{"compound": "RuCo3Cu2", "space_group": "Amm2", "system": "neutral Cu vacancy (next to 6 Co and 6 Cu), 36-atom cell, from the pure elements", "method": "SevenNet-l3i5 (machine-learned potential)", "defect formation energy [eV]": 1.52}
{"compound": "Pd5ScSi", "space_group": "P4/mmm, #123", "system": "neutral palladium-site vacancy (VPd) (12-fold site), 28-site supercell", "method": "DFT (PBEsol)", "D(E) averaged from about 0.4 eV below to about 0.4 eV above EF [states/eV per atom]": 0.223}
{"compound": "Ca3Ag8", "space_group": "Im-3m", "system": "Sr substituting for Ca, 8.33% Sr", "method": "DFT (r2SCAN)", "unit-cell parameter a [Å]": 9.949, "average bond length at the dopant site (12 nearest neighbors) [Å]": 3.410, "volume change per atom [%]": 1.009}
{"compound": "PtHf3S8", "system": "atomically thin sheet", "method": "DFT-LDA", "conduction band minimum below the vacuum level [eV]": 5.23}
{"compound": "La2Rh4GaSn3", "space_group": "P-4m2", "system": "neutral Ga-on-La antisite, 30-atom cell", "method": "optB88-vdW", "D(E) averaged from about 0.4 eV below to about 0.4 eV above EF [states/eV per atom]": 0.602}
{"compound": "Al4NiCo2Ru", "space_group": "C2, #5", "method": "DFT (r2SCAN)", "remark": "doubtful: the cells may be in different spin or electronic states, so their differences needn't come from the stated change", "spin polarization ratio near the Fermi energy [%]": 4.66, "highest spin magnetic moment among all atomic sites [μB]": 0.787}
{"compound": "HgMgS2", "space_group": "Cm, #8", "system": "(010) surface plane, thickness t = 10.3 Å", "method": "DFT (PBEsol)", "ionisation energy [eV]": 6.04}
{"compound": "Zn5Pt6Zr", "space_group": "C2/m, #12", "system": "neutral zinc-site vacancy (VZn) (site 3 of 3), 36-atom supercell, referenced to the pure elements", "method": "PET-MAD-S 1.6 (machine-learned potential)", "defect formation energy [eV]": 1.54}
{"compound": "Rh3Y7", "space_group": "P63mc, #186", "system": "neutral yttrium-site vacancy (VY) (site 2 of 3), 40-site supercell", "method": "DFT (r2SCAN)", "D(E) averaged from about 0.4 eV below to about 0.4 eV above EF [states/eV per atom]": 0.919}
{"compound": "Sc2CoAl4Ge2", "space_group": "I4/mmm", "system": "(100) surface, 6.0 Å film", "method": "HISS", "calculated bandgap energy [eV]": 0.00}
{"compound": "PbSe2", "space_group": "I4/mcm", "system": "Lu substituting for Pb, 1 in 8", "method": "AM05", "calculated energy separation between the highest filled and lowest empty states [eV]": 0.000}
{"compound": "Ba3Hf2MoO9", "space_group": "P-3m1", "system": "neutral Ba vacancy (site 2 of 2), 30-atom cell", "method": "DFT (r2SCAN)", "mean outward displacement of first-shell atoms from the defect site [Å]": 0.029, "greatest distance moved by any host atom [Å]": 0.116}
{"compound": "Sn2CaP2", "space_group": "R-3m, #166", "method": "r²SCAN+rVV10", "remark": "doubtful", "refractive index at a wavelength of 589 nm": 4.285}
{"compound": "Rh8La3Sr", "space_group": "R3m, #160", "system": "neutral lanthanum-site vacancy (VLa) (next to 1 La, 12 Rh and 3 Sr), 36-atom supercell, referenced to the pure elements", "method": "r²SCAN+SOC", "remark": "doubtful: it includes the strain energy of another functional's geometry", "defect formation energy [eV]": 2.93}
{"compound": "V2NbWC3", "space_group": "Cm, #8", "method": "hybrid DFT (HSE06)", "average volume per atom [Å³ per atom]": 10.6}
{"compound": "Ta2Ti2Ge3Si5", "space_group": "C2, #5", "system": "silicon-site arsenic (AsSi) (next to 4 Ge, 5 Si, 3 Ta and 2 Ti), 1/10 substitution", "method": "DFT (r2SCAN)", "D(E) averaged from about 0.4 eV below to about 0.4 eV above EF [states/eV per atom]": 0.326}
{"compound": "In3As2Sb", "space_group": "Cmc21, #36", "system": "(110) surface plane, thickness t = 4.3 Å", "method": "MACE-MPA-0 (machine-learned potential)", "surface formation energy [J/m^2]": 0.36}
{"compound": "Ga2Mg5Ca", "space_group": "Immm, #71", "method": "BLYP", "D(E) averaged from about 0.2 eV below to about 0.2 eV above EF [states/eV per atom]": 0.378}
{"compound": "Sc5N4", "space_group": "R-3m, #166", "system": "neutral scandium-site vacancy (VSc) (site 1 of 3), 36-site supercell", "method": "hybrid DFT (HSE06)", "D(E) averaged from about 0.4 eV below to about 0.4 eV above EF [states/eV per atom]": 0.227}
{"compound": "Ca2Tl2S2BrCl", "space_group": "Pm", "method": "r²SCANh", "remark": "doubtful: it includes the strain energy of another functional's geometry", "enthalpy of mixing ΔH_mix from the R3m end members CaTlSCl and CaTlSBr [meV atom⁻¹]": 0.356}
{"compound": "ScRuSi", "space_group": "P-62m", "system": "(10-10) surface, 17.8 Å film", "method": "HISS+SOC", "remark": "doubtful", "work function φ [eV]": 4.10}
{"compound": "NiCo3SiGe", "space_group": "Pmn21, #31", "method": "MACE-MPA-0 (machine-learned potential)", "G_VRH [GPa]": 80.10, "Hill Young's modulus EH [GPa]": 212.6, "ν (Hill average)": 0.327, "longitudinal sound velocity vl (polycrystalline) [km/s]": 6.114, "vt (polycrystal) [km/s]": 3.098, "θD from elastic constants [K]": 462.8}
{"compound": "Sn2Ge3SeTe4", "space_group": "Imm2, #44", "system": "(100) surface plane, thickness t = 4.2 Å", "method": "DFT (r2SCAN)", "ionisation energy [eV]": 4.52}
{"compound": "SnCuPdSc", "space_group": "F-43m, #216", "system": "neutral antisite palladium on the copper sublattice (PdCu), 32-site supercell", "method": "vdW-DF2", "D(E) averaged from about 0.4 eV below to about 0.4 eV above EF [states/eV per atom]": 0.406}
{"compound": "MnCu4Te4", "space_group": "I-42m, #121", "system": "(001) surface plane, thickness t = 11.8 Å", "method": "DFT (PBEsol)", "D(E) averaged from about 0.2 eV below to about 0.2 eV above EF [states/eV per atom]": 0.470, "spin polarization ratio near the Fermi energy [%]": 44.33, "highest spin magnetic moment among all atomic sites [μB]": 3.527}
{"compound": "Fe5VTi4", "space_group": "P4/mmm, #123", "system": "(110) surface plane, thickness t = 8.2 Å", "method": "PET-OMat-S (machine-learned potential)", "surface formation energy [J/m^2]": 2.39}
{"compound": "Sc4N2Te3", "space_group": "Pnma, #62", "system": "scandium-site yttrium (YSc) (9-fold site), 1/16 substitution", "method": "DFT (r2SCAN)", "ΔE_sub [eV]": -0.13}
{"compound": "Sn6GaBa2", "space_group": "Fm-3m, #225", "system": "(110) surface plane, thickness t = 7.2 Å", "method": "PET-OMAD-S (machine-learned potential)", "surface formation energy [J/m^2]": 0.39}
{"compound": "AlNi2Pt6", "system": "(001)-oriented film, ca. 8 Å thick, in the ordered crystal's own setting", "method": "hybrid DFT (HSE06)", "D(E) averaged from about 0.2 eV below to about 0.2 eV above EF [states/eV per atom]": 0.405, "spin polarization ratio near the Fermi energy [%]": -7.50, "highest spin magnetic moment among all atomic sites [μB]": 1.432}
{"compound": "wurtzite GaN", "space_group": "P63mc", "system": "Au substituting for Ga, 5.56% Au", "method": "TM", "total spin magnetic moment of the cell [μB]": 2, "highest spin magnetic moment among all atomic sites [μB]": 0.536}
{"compound": "Mn4N", "space_group": "Pm-3m, #221", "method": "PBEsol+SOC", "remark": "doubtful", "D(E) averaged from about 0.4 eV below to about 0.4 eV above EF [states/eV per atom]": 0.946, "highest spin magnetic moment among all atomic sites [μB]": 3.032, "highest atom-resolved orbital moment mL in absolute value [μB]": 0.023, "expt.": "ordered moment = 3.53 μB (ε, for Mn, 300 K, corner site Mn I (0,0,0), neutron diffraction)"}
{"compound": "InCuSrS3", "space_group": "P21/m, #11", "system": "(010) surface plane, thickness t = 7.8 Å", "method": "DFT (r2SCAN)", "calculated bandgap energy [eV]": 1.83}